Calculated properties

H2 Na2 Ni3 O10 P2 (C2/m) by r²SCAN+U → volumetric mass density 3.82 g/cc, decomposition energy (negative if stable) -16 meV/atom
Co1 H2 Mg1 Ni6 (Fm3̄m) by r2SCAN meta-GGA → total magnetic moment per atom 0.45 μB/atom